DFT results

At the PBE level, SnNiPF (P4/mmm) (at 12 GPa) shows an electronic density of states near the Fermi level (within about 0.2 eV) of 0.838 states/eV per atom, a ⟨vF⟩ of 2.658 10⁵ m/s, a spin polarisation near the Fermi level of -76.10 % and a max. atomic spin moment ms of 0.620 μ_B.
According to PBE, B2 NiAl (Pm-3m) (uniaxial [111] strain of +2%) has an electronic density of states near the Fermi level (within about 0.2 eV) of 0.427 states/eV per atom, a ⟨vF⟩ of 7.206 10⁵ m/s, a strain energy per atom of 3.922 meV per atom and a σ_uniaxial (tensile > 0) of 5.292 GPa.
At the PBE level, Li4VO4 (I-4) shows an electronic density of states near the Fermi level (within about 0.2 eV) of 0.461 states/eV per atom, a spin polarisation near the Fermi level of 99.82 % and a max. atomic spin moment ms of 0.679 μ_B.
According to PBE, VNbCN (R3m) (-2.4% biaxial (0001) strain at constant perpendicular cell length) has an electronic density of states near the Fermi level (within about 0.2 eV) of 0.423 states/eV per atom, a ⟨vF⟩ of 4.746 10⁵ m/s, a strain energy per atom of 26.86 meV per atom and an average in-plane normal stress (+ tensile, − compressive) of -18.54 GPa.
According to PBE, PbSi3CGe3 (R3m) (on the lattice of SnSi3CGe3) has an electronic density of states near the Fermi level (within about 0.2 eV) of 0.247 states/eV per atom.
At the BLYP level, InGa2AsSb2 (P3m1) shows an electronic density of states near the Fermi level (within about 0.2 eV) of 0.105 states/eV per atom.
According to PBE, TaWC2 (P4/mmm) (with the lattice vectors of TaNbC2) has an electronic density of states near the Fermi level (within about 0.2 eV) of 0.429 states/eV per atom, a ⟨vF⟩ of 7.866 10⁵ m/s, a GH of 185.0 GPa, a Young's modulus (Voigt–Reuss–Hill average) of 459.4 GPa, a C11 of 525.9 GPa and a C12 of 253.1 GPa.
At the r2SCAN level, IrAu (Pm-3m) shows an electronic density of states near the Fermi level (within about 0.2 eV) of 0.874 states/eV per atom, a spin polarisation near the Fermi level of -7.89 % and a max. atomic spin moment ms of 0.928 μ_B.
At the optB88-vdW level, CoNiCuAl3 (Amm2) (+4.5% shear strain between [100] and [001]) shows an electronic density of states near the Fermi level (within about 0.2 eV) of 0.418 states/eV per atom.
According to r2SCAN, ordered Zr0.25Ti0.75N (Pm-3m) has an electronic density of states near the Fermi level (within about 0.2 eV) of 0.407 states/eV per atom.
At the LDA level, cubic CoZrF6 (Fm-3m) (remark: doubtful: the run may have ended in a false, metastable or unconverged electronic or spin state) shows an electronic density of states near the Fermi level (within about 0.2 eV) of 0.887 states/eV per atom.
According to PBE+SOC, Ag2CuSn (Pmn21) has an electronic density of states near the Fermi level (within about 0.2 eV) of 0.257 states/eV per atom.
According to revPBE, InBP2 (P3m1) (+3% axial strain along [0001] at fixed cross-section) has an electronic density of states near the Fermi level (within about 0.2 eV) of 0.127 states/eV per atom, a strain energy per atom of 12.07 meV per atom and a σ_uniaxial (tensile > 0) of 6.164 GPa.
At the PBE level, LiPd7 (Fm-3m) shows an electronic density of states near the Fermi level (within about 0.2 eV) of 1.549 states/eV per atom.
At the PBEsol level, ordered ScTa0.5Nb0.5Se3 (R3) (under biaxial strain of +1% in the (0001) plane) shows an electronic density of states near the Fermi level (within about 0.2 eV) of 0.531 states/eV per atom.
According to LDA, Pt3Zn3Sn2 (Pmm2) (uniaxial [100] strain of +2%) has an electronic density of states near the Fermi level (within about 0.2 eV) of 0.298 states/eV per atom.